Task: estimate the HSE06 result for a (10-11) slab of Ti2Ta (about 9 Å thick, with Hf for the outermost Ti).
Answer: computed E_g 0.0 eV

Q: What does PBEsol+DMFT give for TaMnFeSn [F-43m]?
A: The maximum dynamically screened moment of a d shell in the paramagnetic state is 0.158 μ_B and the highest instantaneous on-site magnetic moment of the d electrons is 1.820 μ_B.

Q: What does r2SCAN give for NaLiBe2P2 (11-20) [P-3m1] (5.5 Å film)?
A: The ionization energy is 4.8 eV.

Q: What does r2SCAN give for the (100) surface of SrPt2GaGe [P4/nmm] (4.3 Å film)?
A: The average nearest-neighbor distance ⟨d_NN⟩ is 2.578 Å, the slab thickness between the outermost nuclei is 2.955 Å and the minimum interatomic distance is 2.455 Å.

Q: What does HSE06+D3 give for Sn2PtS6 [C2/m]?
A: The computed E_g is 2.3 eV.

Q: What does rev-vdW-DF2 give for TiZnGa (11-20) [P-6m2] (8.4 Å film)?
A: The density of states within about 0.2 eV of the Fermi energy is 0.721 states/eV per atom.

Q: What does SCAN+rVV10 give for neutral F in an interstitial position (F_i) in Y4Se5Te [C2/m] (30-atom cell, from the pure elements) (remark: doubtful: it includes the strain energy of another functional's geometry)?
A: The E_form is -2.6 eV.

Q: What does PBEsol+DMFT give for Cu at the Ti position (Cu_Ti) in geikielite (MgTiO3) (12.5% Cu)?
A: The maximum dynamically screened moment of a d shell in the paramagnetic state is 0.461 μ_B and the highest instantaneous on-site magnetic moment of the d electrons is 0.991 μ_B.

Task: estimate the r2SCAN result for the (100) surface of Sc5In2Al [I4/mmm] (8.9 Å film).
Answer: WF 3.5 eV

Task: estimate the HSE12s result for Cr2Al3 (110) [P4132] (9.1 Å film).
Answer: density of states within about 0.2 eV of the Fermi energy 0.407 states/eV per atom

Task: estimate the HSE06 result for Hf at the In position (Hf_In) in PdIn [Pm-3m] (1 in 16).
Answer: density of states within about 0.4 eV of the Fermi energy 0.308 states/eV per atom

Q: What does BEEF-vdW give for Li substituting for V in V2GaC [P63/mmc] (1 in 16)?
A: The density of states within about 0.4 eV of the Fermi energy is 0.584 states/eV per atom.